Relaxed structures from a DFT study of these cases:
- C on O's site with added H near the interface of amorphous HfO2 on amorphous InGaZn4O7
- C on O's site near the interface of amorphous HfO2 on amorphous InGaZn4O7

They can include metastable forms and reference structures, such as a clean host or a free molecule. Learned potentials proposed many of the starting structures, and made any amorphous part.

A periodic cell (CGa11HHf40In11O156Zn44, charge +4, net moment 1 μB), relaxed in r2SCAN:
264
Lattice="11 0 0 0 11 0 0 0 26.5684" pbc="T T T"
O 4.385 8.563 0.125
O 2.986 6.418 0.542
O 10.983 7.105 0.505
O 9.719 9.469 0.823
In 1.485 2.446 0.886
O 6.749 8.956 0.929
Zn 7.314 7.086 1.049
Zn 0.174 10.744 1.003
O 6.152 5.519 1.3
Zn 2.784 8.309 1.277
O 1.283 4.443 1.394
Zn 5.848 1.748 1.47
In 7.997 10.481 1.542
O 1.795 9.868 1.59
O 5.109 10.935 1.583
Zn 4.363 5.936 1.89
O 10.83 1.507 2.011
Zn 10.167 7.892 2.131
O 7.741 1.38 2.29
Zn 3.269 10.929 2.258
O 2.584 1.738 2.522
Zn 5.546 9.116 2.506
O 5.317 3.176 2.639
O 8.841 4.022 2.605
Zn 6.863 4.265 2.643
O 8.415 7.193 2.722
O 4.218 7.786 2.74
Ga 9.26 2.264 2.758
Zn 1.427 5.142 3.13
O 3.378 5.414 3.604
O 7.023 9.914 3.62
Zn 0.916 1.676 3.739
O 0.065 6.419 3.681
In 3.654 3.139 3.77
O 10.19 9.074 3.939
In 8.979 5.596 4.006
O 3.926 10.447 4.121
O 1.617 3.442 4.317
Zn 5.717 0.151 4.436
Ga 3.642 7.125 4.373
Zn 8.152 8.542 4.351
O 9.863 1.721 4.51
O 7.023 4.72 4.583
O 2.146 8.238 4.696
Ga 0.345 7.871 4.794
Zn 10.017 10.799 4.817
O 4.902 1.978 5.142
O 1.187 0.189 5.217
Ga 2.657 9.937 5.292
Zn 6.288 3.247 5.503
O 8.117 7.053 5.598
Zn 0.866 4.525 5.712
O 4.901 7.306 5.673
O 9.894 4.786 5.758
Zn 6.366 6.059 5.868
Zn 9.45 2.895 6.096
O 8.938 10.227 6.335
O 5.952 10.738 6.441
O 10.971 7.826 6.601
Ga 1.083 1.248 6.75
O 2.001 5.668 6.727
Zn 5.248 8.899 6.697
O 7.691 2.238 6.811
Zn 4.544 1.136 6.855
O 0.352 2.894 6.884
Ga 7.644 0.326 6.997
O 5.411 4.522 6.96
O 3.249 9.525 7.023
In 9.363 6.362 7.141
Zn 3.691 5.189 7.476
O 2.725 1.082 7.598
Zn 10.311 9.403 7.597
O 10.949 0.3 7.896
Zn 1.513 7.211 7.928
O 7.853 5.171 8.155
O 6.249 8.133 8.244
Zn 0.926 4.172 8.316
In 6.572 3.444 8.455
O 5.177 1.846 8.612
O 10.881 5.784 8.615
Ga 2.51 10.325 8.602
O 7.597 0.028 8.849
O 3.346 6.855 8.924
O 9.257 7.939 8.865
O 2.731 4.06 9.003
O 1.111 9.046 9.005
Zn 3.276 2.241 9.299
Zn 4.559 8.274 9.336
In 6.726 6.252 9.474
Ga 0.169 1.005 9.557
O 10.932 2.855 9.613
Zn 5.674 0.321 9.678
In 7.657 9.1 9.685
O 4.076 10.133 9.724
O 1.903 0.623 10.017
Ga 10.001 6.542 10.029
O 5.384 4.76 10.088
Zn 8.136 1.113 10.485
O 7.283 2.838 10.506
In 3.353 5.468 10.509
O 6.192 7.865 10.711
O 10.005 0.285 10.795
H 0.398 4.435 10.833
C 0.039 3.407 10.851
O 8.458 5.91 10.908
In 0.102 9.134 10.936
O 3.827 2.11 11.236
O 0.241 7.051 11.278
O 6.769 10.859 11.317
O 8.955 8.8 11.439
Zn 5.5 3.211 11.487
Zn 8.33 4.085 11.633
In 3.288 0.037 11.678
O 10.065 3.138 11.718
O 2.147 4.801 12.105
O 3.87 6.761 12.181
O 1.626 9.793 12.21
Zn 2.269 2.851 12.291
Ga 5.366 7.822 12.331
Zn 10.323 1.333 12.487
Zn 8.438 7.171 12.497
O 4.449 9.375 12.575
Zn 8.284 10.181 12.562
Zn 2.75 8.29 12.871
Zn 0.701 5.938 12.968
O 5.024 4.125 13.163
Zn 5.822 10.944 13.201
O 0.986 1.565 13.341
O 6.615 7.078 13.454
O 3.971 0.648 13.648
O 8.851 0.808 13.558
O 8.097 4.053 13.571
Zn 3.409 5.244 13.618
O 6.345 1.867 13.692
O 9.733 6.551 13.761
Zn 1.012 10.651 13.931
Zn 6.418 5.056 14.013
O 10.236 9.765 14.04
O 1.613 7.409 14.095
O 7.097 9.68 14.139
O 2.804 3.125 14.221
Ga 8.026 2.268 14.364
O 0.317 4.637 14.487
Zn 10.774 8.005 14.569
Hf 4.668 2.47 14.657
Hf 0.939 2.831 15.064
Hf 9.399 5.081 15.158
Hf 8.759 10.278 15.341
Zn 3.936 10.45 15.276
O 9.533 2.999 15.401
O 3.304 5.846 15.437
Hf 6.63 7.911 15.44
O 2.023 10.095 15.44
O 4.415 8.525 15.495
O 7.382 5.762 15.555
O 8.581 8.245 15.864
O 7.845 1.08 16.048
O 5.198 3.918 16.018
Hf 2.515 7.629 16.098
O 4.856 1.047 16.154
O 0.232 1.286 16.207
O 0.548 8.186 16.415
O 2.073 3.253 16.699
O 6.433 9.626 16.803
O 9.752 5.921 16.93
O 5.742 6.951 17.027
O 9.847 10.176 16.983
Hf 3.431 4.67 17.082
Hf 0.998 10.494 17.179
Hf 9.339 2.051 17.329
Hf 6.652 5.096 17.426
Hf 6.231 0.575 17.517
O 8.021 3.647 17.627
Hf 9.963 7.884 17.6
O 2.965 8.903 17.683
O 2.522 6.288 17.849
Hf 4.907 8.577 17.928
O 2.257 0.729 18.043
O 10.614 3.527 18.032
Hf 1.256 2.351 18.503
O 4.978 4.617 18.489
O 10.635 0.995 18.591
O 7.982 0.913 18.668
O 7.786 6.127 18.772
O 8.561 8.777 18.795
O 0.224 9.315 18.836
O 5.161 10.377 18.769
O 2.506 3.946 19.111
Hf 9.542 5.025 19.067
O 0.015 6.657 19.059
O 5.52 1.86 19.199
Hf 9.487 10.583 19.57
O 5.622 7.752 19.7
Hf 1.723 5.747 19.929
Hf 4.385 3.481 20.092
O 8.76 3.522 20.261
Hf 7.706 7.739 20.302
Hf 4.482 0.166 20.437
O 0.917 2.144 20.526
O 2.676 7.532 20.549
Hf 1.259 9.004 20.519
O 2.544 10.522 20.487
Hf 7.314 2.058 20.58
O 10.992 4.681 20.621
O 9.077 1.086 20.975
O 8.966 6.366 20.97
O 3.548 1.855 21.093
O 6.065 3.666 21.107
O 3.587 5.123 21.138
O 8.671 9.427 21.14
O 0.039 10.533 21.101
O 6.271 0.48 21.363
Hf 10.248 2.75 21.472
Hf 4.674 7.436 21.535
O 4.635 9.568 21.755
Hf 1.737 0.857 21.871
O 0.039 8.059 22.004
O 6.701 8.19 22.13
O 1.361 5.934 22.253
Hf 10.205 5.931 22.467
O 5.837 6.012 22.466
O 7.627 2.505 22.685
Hf 9.853 9.946 22.766
O 10.942 1.221 22.926
O 1.72 3.215 22.928
O 1.817 9.712 22.897
Hf 6.312 10.127 22.875
Hf 2.899 4.704 23.047
O 10.248 3.951 23.092
Hf 6.508 4.191 23.075
O 3.603 7.321 23.256
Hf 1.56 7.708 23.424
O 8.251 5.487 23.506
O 8.168 10.841 23.492
O 4.589 3.555 23.641
O 8.891 8.25 23.702
O 2.498 1.002 23.769
Hf 7.14 7.162 24.006
O 5.631 0.586 24.227
O 10.971 6.723 24.439
Hf 0.515 2.482 24.516
O 5.888 8.844 24.54
Hf 7.736 1.496 24.644
O 10.847 9.664 24.628
O 2.461 5.732 24.745
Hf 4.035 1.958 24.91
Zn 9.117 4.156 24.871
Hf 1.878 10.43 24.918
O 9.536 2.053 25.041
O 7.203 3.544 25.015
O 5.639 6.03 25.101
O 2.204 8.431 25.24
Hf 3.987 7.163 25.359
O 2.358 2.952 25.611
Hf 9.877 8.115 25.587
O 10.931 4.139 25.652
O 3.625 0.068 25.837
O 8.163 7.115 25.862
O 0.833 0.864 26.01
Hf 5.479 10.18 26.143
O 7.24 0.35 26.281
Zn 5.931 4.394 26.263
Hf 1.108 5.626 26.328
O 5.118 2.605 26.426

A periodic cell (CGa11HHf40In11O156Zn44, charge +4, net moment 1 μB), relaxed in r2SCAN:
264
Lattice="11 0 0 0 11 0 0 0 26.5684" pbc="T T T"
O 4.411 8.534 0.096
O 2.981 6.385 0.534
O 10.969 7.117 0.529
O 9.705 9.491 0.849
In 1.472 2.48 0.914
O 6.732 8.985 0.969
Zn 7.295 7.119 1.06
Zn 0.138 10.772 1.058
O 6.149 5.542 1.287
Zn 2.808 8.3 1.261
O 1.193 4.466 1.389
O 1.848 9.914 1.375
Zn 5.814 1.772 1.503
In 7.984 10.506 1.581
O 5.101 10.953 1.587
Zn 4.357 5.915 1.904
O 10.808 1.522 2.042
Zn 10.142 7.893 2.144
Zn 3.252 10.954 2.234
O 7.716 1.414 2.308
O 2.56 1.755 2.542
Zn 5.524 9.14 2.543
O 5.26 3.242 2.609
O 8.826 4.048 2.593
Zn 6.847 4.279 2.641
O 8.386 7.219 2.729
O 4.198 7.796 2.726
Ga 9.239 2.293 2.788
Zn 1.39 5.169 3.122
O 3.338 5.437 3.594
O 7.002 9.946 3.634
O 0.04 6.473 3.66
Zn 0.892 1.704 3.775
In 3.632 3.163 3.794
O 10.168 9.144 3.904
In 8.964 5.617 4
O 3.895 10.493 4.106
O 1.59 3.469 4.332
Zn 5.696 0.186 4.444
Ga 3.598 7.15 4.364
Zn 8.147 8.582 4.355
O 9.848 1.774 4.542
O 7.012 4.741 4.569
O 2.124 8.302 4.637
Ga 0.323 7.94 4.76
Zn 10.004 10.843 4.85
O 4.904 2.017 5.142
O 1.155 0.24 5.264
Ga 2.636 9.983 5.297
Zn 6.3 3.277 5.529
O 8.096 7.086 5.587
Zn 0.85 4.564 5.712
O 9.895 4.825 5.748
O 4.866 7.319 5.659
Zn 6.357 6.097 5.838
Zn 9.441 2.948 6.136
O 8.939 10.249 6.356
O 5.94 10.75 6.44
O 10.959 7.922 6.552
O 2.038 5.718 6.662
Zn 5.233 8.909 6.693
Zn 4.537 1.156 6.846
Ga 1.045 1.296 6.815
O 7.692 2.244 6.822
Ga 7.631 0.329 7.018
O 0.327 2.954 7.009
O 5.47 4.578 6.981
O 3.232 9.521 7.008
In 9.369 6.442 7.118
Zn 3.733 5.256 7.405
O 2.716 1.079 7.596
Zn 10.31 9.45 7.638
Zn 1.521 7.288 7.875
O 10.921 0.363 7.978
O 7.961 5.139 8.18
O 6.259 8.113 8.226
Zn 1.002 4.345 8.27
In 6.615 3.424 8.458
O 10.976 5.992 8.493
O 5.184 1.85 8.593
Ga 2.49 10.336 8.588
O 7.569 0.003 8.871
O 2.781 4.043 8.946
O 3.357 6.841 8.893
O 9.277 7.96 8.907
O 1.117 9.058 8.979
Zn 3.293 2.222 9.283
Zn 4.563 8.262 9.307
In 6.747 6.226 9.422
Zn 5.655 0.309 9.652
Ga 0.141 1.049 9.658
In 7.63 9.053 9.699
O 4.059 10.113 9.707
O 1.905 0.646 10.034
O 10.883 3.977 9.979
Ga 10.031 6.445 9.998
O 5.438 4.717 10.103
C 10.607 2.844 10.417
In 3.437 5.418 10.431
Zn 8.116 1.023 10.528
O 7.303 2.779 10.508
O 6.085 7.779 10.704
O 10.012 0.085 10.822
O 8.473 5.868 10.898
In 0.041 9.073 10.886
H 1.148 4.442 11.121
O 3.894 2.033 11.214
O 0.243 6.984 11.284
O 6.694 10.823 11.345
O 9.923 2.778 11.512
Zn 5.549 3.147 11.478
O 8.877 8.716 11.485
Zn 8.335 4.061 11.6
In 3.286 10.924 11.638
O 1.87 4.547 11.769
O 3.74 6.562 12.244
O 1.576 9.745 12.2
Zn 2.435 2.666 12.341
Ga 5.264 7.681 12.321
Zn 10.363 1.062 12.539
Zn 8.391 7.1 12.491
O 4.351 9.232 12.602
Zn 8.2 10.107 12.56
Zn 2.644 8.219 12.875
Zn 0.612 5.956 12.984
O 5.039 4.087 13.146
Zn 5.781 10.916 13.193
O 1.015 1.553 13.319
O 8.119 4.014 13.529
O 6.543 7.015 13.465
O 3.93 0.61 13.638
O 8.802 0.735 13.551
O 6.325 1.846 13.702
Zn 3.51 5.212 13.747
O 9.689 6.531 13.787
Zn 6.445 4.999 14.012
Zn 1.071 10.589 13.956
O 1.569 7.336 14.142
O 10.261 9.773 14.116
O 2.813 3.239 14.157
O 7.047 9.648 14.155
Ga 8.031 2.236 14.324
O 0.305 4.603 14.416
Zn 10.727 7.985 14.616
Hf 4.664 2.436 14.665
Hf 0.927 2.814 15.051
Hf 9.399 5.042 15.167
O 9.553 2.957 15.335
Hf 8.718 10.265 15.349
Zn 3.958 10.421 15.301
Hf 6.634 7.889 15.428
O 3.338 5.864 15.517
O 2.064 10.011 15.477
O 7.401 5.717 15.555
O 4.443 8.513 15.589
O 8.586 8.219 15.86
O 7.827 1.094 16.029
O 5.196 3.878 16.002
O 0.196 1.192 16.07
O 4.859 1.023 16.151
Hf 2.502 7.626 16.169
O 0.529 8.216 16.455
O 2.147 3.166 16.63
O 6.495 9.643 16.806
O 9.823 5.915 16.902
O 9.759 10.213 17.022
Hf 3.477 4.599 17.108
O 5.821 6.946 17.053
Hf 0.918 10.513 17.134
Hf 9.351 2.012 17.276
Hf 6.251 0.577 17.524
Hf 6.722 5.119 17.471
O 8.104 3.665 17.585
Hf 9.935 7.875 17.634
O 10.693 3.487 17.812
O 3.005 8.77 17.79
O 2.473 6.194 17.877
Hf 4.965 8.572 17.936
O 2.214 0.705 17.995
Hf 1.281 2.348 18.527
O 5.049 4.614 18.501
O 10.644 1.016 18.554
O 7.998 0.927 18.669
O 5.13 10.396 18.734
O 7.908 6.14 18.76
O 8.548 8.792 18.819
O 0.197 9.345 18.806
O 2.639 3.863 19.039
Hf 9.669 4.961 18.972
O 0.024 6.701 19.083
O 5.542 1.861 19.21
Hf 9.496 10.605 19.573
O 5.678 7.753 19.712
Hf 1.786 5.713 19.866
Hf 4.435 3.443 20.111
O 8.858 3.515 20.206
O 0.234 4.445 20.267
Hf 7.768 7.728 20.338
Hf 4.521 0.154 20.445
Hf 1.278 8.974 20.439
O 1.025 2.013 20.511
O 2.588 10.47 20.493
Hf 7.382 2.08 20.619
O 2.705 7.518 20.597
O 9.153 1.123 20.984
O 9.049 6.37 21.007
O 6.124 3.708 21.096
O 3.523 5.057 21.133
O 8.743 9.425 21.15
O 0.104 10.516 21.088
O 3.622 1.818 21.165
O 6.362 0.422 21.293
Hf 10.389 2.81 21.435
Hf 4.702 7.472 21.539
O 4.661 9.575 21.78
Hf 1.774 0.78 21.923
O 0.103 8.133 22.03
O 6.75 8.214 22.148
O 1.252 5.923 22.257
O 5.852 6.032 22.438
O 7.556 2.477 22.703
Hf 10.072 6.159 22.678
Hf 9.937 9.967 22.755
O 10.942 1.181 22.92
O 1.59 3.173 22.863
O 10.166 4.105 22.934
Hf 6.347 10.152 22.877
Hf 2.773 4.668 23.007
O 1.867 9.76 22.998
Hf 6.459 4.199 23.1
O 3.639 7.331 23.266
Hf 1.623 7.723 23.412
O 8.208 10.779 23.525
O 4.526 3.566 23.615
O 8.186 5.481 23.596
O 9.026 8.052 23.612
O 2.416 1.047 23.871
Hf 7.125 7.186 24.021
O 5.657 0.615 24.202
Hf 0.548 2.393 24.542
O 0.058 6.771 24.539
O 5.945 8.876 24.544
Hf 7.733 1.476 24.643
O 2.468 5.714 24.718
O 10.826 9.693 24.667
Zn 9.14 4.089 24.789
Hf 4.041 1.976 24.923
O 9.55 2.056 24.996
O 7.191 3.507 25.018
Hf 1.895 10.409 25.034
O 5.656 6.007 25.076
O 2.213 8.397 25.26
Hf 3.987 7.112 25.366
O 2.373 2.972 25.635
O 10.965 4.137 25.557
Hf 9.9 8.145 25.632
O 3.672 0.073 25.83
O 8.139 7.235 25.869
O 0.824 0.885 26.062
Hf 5.504 10.17 26.161
O 7.256 0.348 26.286
Zn 5.962 4.388 26.28
Hf 1.093 5.638 26.299
O 5.116 2.613 26.436

A periodic cell (CGa11HHf40In11O156Zn44, charge +3), relaxed in r2SCAN:
264
Lattice="11 0 0 0 11 0 0 0 26.5684" pbc="T T T"
O 4.353 8.532 0.203
O 10.909 7.069 0.504
O 2.912 6.435 0.627
O 9.675 9.457 0.791
In 1.392 2.449 0.879
Zn 7.265 7.072 1.049
O 6.705 8.939 0.967
Zn 0.126 10.729 1.018
O 6.097 5.511 1.288
O 1.214 4.435 1.44
Zn 2.747 8.307 1.379
Zn 5.811 1.736 1.488
In 7.961 10.471 1.543
O 1.765 9.888 1.597
O 5.056 10.929 1.578
Zn 4.343 5.992 1.945
O 10.781 1.506 2.028
Zn 10.082 7.889 2.094
O 7.735 1.398 2.235
Zn 3.217 10.988 2.254
O 2.513 1.798 2.54
Zn 5.473 9.105 2.528
O 8.813 4.086 2.605
Zn 6.833 4.299 2.638
Ga 9.221 2.323 2.722
O 5.32 3.161 2.672
O 8.346 7.222 2.745
O 4.144 7.794 2.86
Zn 1.384 5.162 3.163
O 3.355 5.41 3.606
O 0.022 6.494 3.624
O 6.936 9.964 3.609
Zn 0.87 1.793 3.778
In 3.615 3.18 3.764
O 10.109 9.178 3.849
In 8.967 5.654 4.033
O 3.824 10.614 4.152
Zn 5.649 0.188 4.447
O 1.585 3.524 4.405
Zn 8.105 8.642 4.366
O 9.821 1.873 4.493
Ga 3.493 7.081 4.513
O 7.013 4.801 4.57
O 2.075 8.363 4.636
Ga 0.279 7.985 4.69
Zn 9.979 10.931 4.69
O 4.87 2.068 5.151
O 1.065 0.268 5.262
Ga 2.57 10.042 5.294
Zn 6.261 3.329 5.486
O 8.057 7.145 5.617
O 4.859 7.406 5.691
Zn 0.936 4.678 5.838
O 9.914 4.958 5.843
Zn 6.306 6.166 5.786
Zn 9.412 3.043 6.074
O 8.808 10.392 6.127
O 2.256 6.02 6.331
O 10.952 7.97 6.497
O 5.859 10.794 6.459
Zn 4.441 1.213 6.817
Ga 0.946 1.3 6.837
O 7.63 2.376 6.779
Zn 5.228 8.941 6.78
O 0.291 3.001 6.91
O 5.432 4.662 6.944
Ga 7.57 0.449 6.954
O 3.117 9.45 7.016
In 9.35 6.621 7.166
Zn 1.939 7.679 7.432
Zn 10.143 9.604 7.389
O 2.638 1.055 7.541
Zn 3.676 5.311 7.515
O 10.816 0.361 7.981
In 6.41 3.508 8.443
O 6.206 8.152 8.356
Zn 0.632 4.123 8.503
O 7.882 5.228 8.451
O 5.012 1.934 8.555
O 9.202 8.324 8.584
Ga 2.445 10.376 8.657
O 7.593 0.155 8.767
O 10.572 5.849 8.811
O 3.386 6.92 8.831
O 1.191 8.964 8.842
O 2.512 4.152 8.869
Zn 3.072 2.298 9.293
Zn 4.514 8.338 9.472
Zn 5.671 0.447 9.582
In 6.429 6.323 9.643
O 10.779 2.753 9.728
O 4.062 10.195 9.717
Ga 0.05 0.865 9.751
Ga 9.173 5.023 9.817
In 7.616 9.215 9.765
O 5.067 4.803 9.931
O 1.845 0.674 9.966
In 10.784 7.882 9.988
O 7.057 2.883 10.441
In 2.88 5.637 10.437
Zn 8.101 1.224 10.543
C 10.229 3.606 10.73
O 6.071 7.991 10.875
O 9.824 0.303 10.995
O 7.979 5.739 11.129
O 6.79 10.819 11.1
O 3.776 2.061 11.153
H 0.079 4.109 11.224
O 1.026 6.801 11.22
O 9.068 8.433 11.247
Zn 5.244 3.33 11.274
O 9.495 2.922 11.68
In 3.451 10.981 11.721
Zn 7.8 3.948 11.99
O 2.204 4.545 12.119
O 3.742 6.921 12.062
O 1.758 9.93 12.172
Zn 2.142 8.107 12.305
Ga 5.224 7.93 12.524
Zn 9.274 9.917 12.454
Zn 10.362 1.48 12.622
Zn 2.506 2.658 12.578
Zn 8.243 7.157 12.577
Zn 0.753 5.812 13.001
O 4.73 9.638 12.965
Zn 6.427 10.736 13.02
O 5.129 4.044 13.07
Zn 3.546 5.273 13.395
O 1 1.706 13.501
O 3.68 0.94 13.634
O 6.423 1.63 13.597
O 8.953 0.777 13.709
O 9.638 6.418 13.719
O 6.365 6.991 13.652
O 7.592 9.318 13.777
O 7.992 3.969 13.906
Zn 1.137 10.623 13.87
O 1.513 7.454 14.017
O 10.375 9.734 14.03
Zn 6.292 5.064 14.276
Ga 8.033 2.188 14.455
Hf 4.788 2.362 14.55
O 2.968 3.34 14.553
O 0.375 4.759 14.597
Zn 10.629 7.91 14.566
Zn 4.045 10.453 15.023
O 3.463 6.067 15.113
Hf 1.049 2.976 15.213
Hf 9.437 5.02 15.271
Hf 8.725 10.326 15.318
O 2.113 10.081 15.443
O 9.781 2.967 15.489
Hf 6.814 7.913 15.545
O 7.536 5.836 15.7
O 5.399 4.03 15.845
Hf 2.516 7.836 15.822
O 4.5 8.658 15.822
O 8.842 8.206 15.93
O 4.94 1.042 16.085
O 7.838 1.243 16.079
O 0.55 8.106 16.367
O 6.922 9.841 16.367
O 0.653 1.539 16.552
Hf 3.604 4.817 16.688
O 10.006 10.684 16.735
O 2.018 3.671 16.905
O 9.883 5.787 17.128
O 5.888 7 17.102
Hf 9.512 1.89 17.324
Hf 1.224 10.547 17.295
Hf 6.284 0.467 17.44
Hf 6.701 5.034 17.463
O 3.153 6.598 17.52
Hf 10.098 7.742 17.632
O 8.091 3.63 17.663
O 2.644 9.03 17.765
Hf 4.496 8.17 18.035
O 2.501 0.802 18.233
O 10.575 3.419 18.249
O 4.919 4.466 18.347
O 5.199 10.08 18.513
Hf 1.327 2.381 18.551
O 8.016 0.824 18.657
O 10.742 0.922 18.726
O 8.599 8.686 18.712
O 0.109 9.355 18.693
O 7.754 6.031 18.851
O 5.498 1.708 19.123
Hf 9.441 4.859 19.171
O 0.375 6.833 19.265
O 2.429 3.93 19.389
Hf 9.487 10.517 19.554
O 5.572 7.56 19.733
Hf 4.348 3.363 20.021
Hf 7.677 7.685 20.248
Hf 4.397 10.988 20.179
Hf 1.703 5.587 20.304
Hf 1.159 8.725 20.304
O 8.681 3.417 20.352
O 2.491 10.266 20.407
Hf 7.266 1.897 20.554
O 0.93 2.065 20.614
O 2.744 7.434 20.563
O 10.886 4.648 20.731
O 9.057 0.959 21.006
O 3.548 1.651 21
O 8.954 6.343 20.977
O 6.016 3.521 21.078
O 8.671 9.315 21.081
O 0.061 10.333 21.077
O 6.199 0.297 21.212
O 3.676 5.071 21.232
Hf 10.236 2.613 21.505
Hf 4.664 7.322 21.561
O 4.575 9.459 21.664
Hf 1.74 0.622 21.815
O 0.063 7.946 21.996
O 6.676 8.129 22.128
O 1.382 5.846 22.349
O 5.863 5.916 22.535
Hf 10.133 5.88 22.54
O 7.566 2.332 22.668
Hf 9.812 9.815 22.717
Hf 6.177 10.069 22.824
O 10.964 1.125 22.897
O 1.795 3.275 23.027
Hf 6.536 4.063 23.049
O 1.849 9.666 22.973
O 10.251 3.843 23.125
Hf 3.029 4.691 23.171
O 3.581 7.208 23.301
Hf 1.561 7.684 23.441
O 8.25 5.389 23.53
O 8.095 10.676 23.454
O 8.928 8.06 23.624
O 4.648 3.466 23.679
O 2.424 0.976 23.766
Hf 7.092 7.088 23.988
O 5.589 0.514 24.202
Hf 0.563 2.421 24.469
O 10.986 6.649 24.477
O 5.808 8.763 24.536
Hf 7.737 1.369 24.605
O 10.803 9.585 24.593
Hf 4.01 1.883 24.919
Zn 9.13 4.004 24.899
O 2.492 5.658 24.867
Hf 1.839 10.387 24.945
O 9.534 1.941 24.983
O 7.201 3.442 24.999
O 5.598 5.995 25.15
O 2.175 8.384 25.271
Hf 3.955 7.135 25.431
O 2.368 2.871 25.649
Hf 9.848 8.057 25.568
O 10.945 4.034 25.7
O 3.605 0.003 25.822
O 8.102 7.125 25.853
O 0.796 0.821 26.021
Hf 5.455 10.117 26.147
Zn 5.906 4.339 26.242
O 7.215 0.267 26.255
O 5.103 2.553 26.425
Hf 1.068 5.596 26.36
